MgCoSn2 [Cmcm], on the lattice of MgIrSn2 | r2SCAN meta-GGA | mean nearest-neighbour distance: 2.707 Å | average distance from the Co site to its 9 nearest neighbors: 2.783 Å
BaTiAs2O8 [P-3] | GGA-PBEsol | theoretical lowest direct bandgap: 2.958 eV